First-principles data

HSE12s run on Ni5Si, (010) film, about 11 Å thick finished: density of states within about 0.2 eV of the Fermi energy = 0.193 states/eV per atom, degree of spin polarisation around EF = 10.07 %, maximum spin magnetic moment on a single atom = 0.969 Bohr magnetons
r2SCAN+D4+SOC run on Cu2 La3 Zn1 (space group No. 123), (110) surface plane, 7.7 Å thick layer finished: density of states within about 0.2 eV of the Fermi energy = 0.939 states/eV per atom
DFT (LDA) run on In1 Se2 V1 (space group No. 187), (11-20) surface plane, 6.6 Å thick layer finished: density of states within about 0.2 eV of the Fermi energy = 0.511 states/eV per atom
r2SCAN+D3(BJ)-ATM run on Hf1 P1 V2 (space group No. 63), (110) surface plane, 12.6 Å thick layer finished: density of states within about 0.2 eV of the Fermi energy = 0.633 states/eV per atom